Calculated properties

reaction Ru(C2H5)Cp(CO)2* → Ru(C2H4)Cp(CO)2* + H* on Ru(0001) precovered with 5.0 O per nm², cell cross-section 1.59 nm^2 | harmonic transition-state theory on r2SCAN+rVV10//rev-vdW-DF2 (remark: the same calculation in rev-vdW-DF2 missed its lab check on clean surfaces' barriers; may be too fast, as any rise to the separated fragments isn't counted) | log10(k_1/s⁻¹), forward step, T = 200 °C 4.1 | log10(k_1/s⁻¹), forward step, T = 300 °C 5.5 | log10(k_1/s⁻¹), forward step, T = 400 °C 6.4